According to HSE06 (partly with r2SCAN force constants) + T-matrix and Boltzmann transport, V on Zn's site in wurtzite ZnO (space group P63mc) (charge +3, no free-carrier scattering, 1e20 defects/cm³, averaged over directions) (remark: the same calculation in r2SCAN missed its lab check on dopants that give free carriers; the defect's scattering is probably a little low) has a κ_lat at 300 K with boundary scattering (L = 20 nm) of 7.30 W/(m K), a κ_lat at 300 K with boundary scattering (L = 100 nm) of 11.8 W/(m K) and a κ_lat at 300 K with boundary scattering (L = 1000 nm) of 18.6 W/(m K).